Calculations on rhombohedral MgCrF6 [R-3, #148] with PBEsol+U yield an electronic permittivity of 2.70, an ionic permittivity of 3.66, a refractive index of 1.64, a birefringence of 0.020, a reflectance below the gap of 0.059 and an electronic polarisability of 8.56 Å³ per formula unit.

With r2SCAN+SOC, we obtain for rhombohedral PtS2 [R-3m, #166] (remark: The undoped crystal's own electrons and holes change the coefficient by 10 μV/K or more up to 10¹⁸ per cm³ at 900 K, and the second set's often at heavier doping and lower temperature too. Those values hang on the gap, and on giving electrons and holes the same relaxation time. r2SCAN usually makes a gap too narrow. HSE06 gives these bands a gap of 1.77 eV) a undoped Seebeck coefficient (a, 600 K) of -405 μV/K, a undoped Seebeck coefficient (a, 900 K) of -284 μV/K, a undoped Seebeck coefficient (c, 600 K) of -736 μV/K and a undoped Seebeck coefficient (c, 900 K) of -561 μV/K.

With r²SCAN, we obtain for monoclinic Y3ONSe2 [C2/m, #12] (remark: without LO-TO splitting) a highest zone-center phonon frequency of 613 cm⁻¹.

Calculations on electrons in YSiTe3 [P-31m] with HSE06+SOC yield a Seebeck coefficient at 300 K (doping 1e+18 per cm³) of -489 μV/K, a Seebeck coefficient at 300 K (doping 1e+19 per cm³) of -295 μV/K, a Seebeck coefficient at 300 K (doping 1e+20 per cm³) of -129 μV/K and a Seebeck coefficient at 300 K (doping 1e+21 per cm³) of -30 μV/K.

With HSE06+SOC, we obtain for CB electrons in tetragonal Tl2HgGeTe4 [I-42m, #121] a Seebeck coefficient at 900 K (doping 1e+18 per cm³) of -187 μV/K, a Seebeck coefficient at 900 K (doping 1e+19 per cm³) of -265 μV/K, a Seebeck coefficient at 900 K (doping 1e+20 per cm³) of -188 μV/K and a Seebeck coefficient at 900 K (doping 1e+21 per cm³) of -78 μV/K.

Calculations on triclinic AgTiF6 [P-1, #2] (at a temperature of 300 K) with r²SCAN yield a lattice thermal conductivity within one 100 nm grain (a) of 1.9 W/(m K), a lattice thermal conductivity within one 100 nm grain (b) of 1.6 W/(m K) and a lattice thermal conductivity within one 100 nm grain (c) of 1.9 W/(m K).

Calculations on CB electrons in monoclinic InSb3S6 [P2_1/m, #11] with r2SCAN+SOC yield a Seebeck coefficient at 300 K (doping 1e+18 per cm³) of -543 μV/K, a Seebeck coefficient at 300 K (doping 1e+19 per cm³) of -345 μV/K, a Seebeck coefficient at 300 K (doping 1e+20 per cm³) of -146 μV/K and a Seebeck coefficient at 300 K (doping 1e+21 per cm³) of -40 μV/K.

Calculations on orthorhombic Y4TiSi2O9F6 [Cmcm, #63] with r²SCAN yield an isochoric specific heat at 298 K of 0.572 J/(g K).